First-principles data

Calculations on MgZn2As2 (P-3m1) with r2SCAN meta-GGA yield an E_f of -0.43 eV per atom.
Calculations on MgAl2GeN4 (I-42m) with HSE06 hybrid DFT yield a calculated direct band gap of 4.74 eV and a calculated electronic band gap Eg with SOC included of 4.73 eV.
Calculations on the (0 0 1) facet of TcFe4 (Fmmm) with r2SCAN meta-GGA yield an E_vac − EF of 4.65 eV.
Calculations on the (0001) facet of Nb2PdBe3 (P63/mmc) (slab: large) with RPBE yield a RPBE adsorption energy of S of -2.58 eV.
With HSE06 hybrid DFT, we obtain for TiGeO4 (Cmcm) a calculated direct band gap of 3.36 eV.
Calculations on Ti3GeO8 (Immm) with HSE06 hybrid DFT yield a net spin moment of 0.00 Bohr magnetons per atom.
Calculations on ScPd3Zn2 (Cmmm) with r2SCAN meta-GGA yield a density of 9.11 g/cm^3, an energy relative to competing phases of 15 meV per atom, a cohesive energy (E_coh) of 3.94 eV per atom and a Fermi-level density of states of 0.26 per eV per atom.
Calculations on the (10-10) facet of CaAl2P2 (P63/mmc) with r2SCAN meta-GGA yield an E_vac − EF of 3.57 eV.
Calculations on FeAu3In20Se32 (C2) with r2SCAN+rVV10 yield a volume of 28.1 Å^3/atom.
With r2SCAN, against HSE06's band edges, we obtain for aluminum-site cobalt in Y4Al4O11 (P1) a donor energy level below the bottom of the conduction band of 2.45 eV, an acceptor transition level relative to the valence band maximum of 0.47 eV, an ionization energy of the deepest defect level, measured from the nearer band edge of 0.78 eV, a defect-related photoluminescence (PL) peak energy of 1.00 eV and a classical carrier capture barrier ΔEb of 0.26 eV.
Calculations on the (0 0 1) facet of Cu16Cd7Sn8WTe16S16 (Cm) with r2SCAN+rVV10 yield a surface formation energy of 0.51 J m-2.
Calculations on Ba2La2Se5 (Cmcm) with DD-RSH-CAM with spin-orbit coupling yield a calculated E_gap of 2.60 eV.
With the study of doping limits (r2SCAN+rVV10, against HSE06's band edges), we obtain for Cu2InGaS4 (I-42m) a depth of the n-type pinning level below the bottom of the conduction band of 0.08 eV and a p-type Fermi-level pinning energy above the valence-band maximum of -0.27 eV.
Calculations on BaAu2Se2 (I41/amd) with r2SCAN meta-GGA yield a density of 7.66 g/cm^3, an energy relative to competing phases of -10 meV per atom and a cohesive energy (E_coh) of 3.81 eV per atom.
Calculations on a neutral nitrogen vacancy in wurtzite-derived Mg2PN3 (nitrogen chemical potential at its upper limit) with r2SCAN meta-GGA yield a formation energy of 4.44 eV.
With a search for hops corrected in HSE06 (with a learned potential, which alone relaxed some or all structures), we obtain for GdScO3 (Pnma) (ion: O, by: vacancy, directions: 1) (remark: here with no correction for the supercell's size) an O vacancy migration barrier along the lowest-energy path (HSE06) of 0.55 eV.